First-principles data

When a magnesium–vacancy defect pair (Mg(Ga)–Vac(P)) in zincblende gallium phosphide in F4̄3m, #216 (charge +1, spin 1/2, about C3v symmetry, nucleus: P with 3 Ga at 2.32 to 2.35 Å and 1 Mg at 2.46 Å, 4.65 Å from the atom with the most spin, mean of 3 alike) is calculated with HSE06 (remark: this charge is never the stable one; the isotropic part lacks core polarization), the isotropic component of the phosphorus-31 hyperfine tensor is 4.44 MHz and the ³¹P dipolar HFC A_dip (A∥ = A_iso + 2A_dip) is 4.11 MHz.